scheelite-type LuVO4 (I41/a), V vacancy by r2SCAN with HSE06 band edges (remark: further charges may be stable) → unpaired electrons (charge -5) 0.00
BeCdSi<sub>2</sub>P<sub>4</sub> (No. 82), As<sub>Si</sub> center, site 2d at 0 0.5 0.75, in the growth that favours it most by r2SCAN with HSE06 band edges → formation energy with Fermi level at valence band top (charge +1) -0.01 eV, formation energy with Fermi level at valence band top (charge 0) 1.55 eV, formation energy with Fermi level at valence band top (charge -1) 3.41 eV, formation energy with Fermi level at valence band top (charge -2) 6.06 eV
Mn5SiB2 (I4/mcm), (001) surface, ending in half a plane of Si over 2 Mn by r2SCAN → tensile surface stress averaged over directions 1.0 N/m
LaNb<sub>3</sub>O<sub>9</sub> (No. 11), (10-2)-oriented surface, terminated by 2 O over 2 O and LaO, from the bulk band edges by r2SCAN → ionization potential 7.65 eV
Ca<sub>2</sub>SnO<sub>4</sub> (No. 55), Li<sub>Ca</sub> center by DD-RSH-CAM → transition level above valence band (0/-1) 2.18 eV, transition level below conduction band (0/-1) 3.78 eV
AsSe2 (C2/m), (110) surface, ending in As over Se, from the bulk band edges by r2SCAN+rVV10 → electron affinity 4.50 eV
hexagonal BN, diffusion of interstitial Ag, neutral, unpaired electrons: 1 by RPA+ on r2SCAN's orbitals (remark: The program warned of lost_moment; this method missed its lab check) → migration barrier (within the (0 0 1) plane) 0.05 eV
bixbyite In<sub>2</sub>O<sub>3</sub>, (H<sub>i</sub> + C<sub>O</sub>) complex by PBE0 (remark: C_O–H_i(+7) may not be converged; C_O(+6) may not be converged) → binding energy (positive if they attract) (C_O(+6) + H_i(+1) → C_O–H_i(+7)) -1.51 eV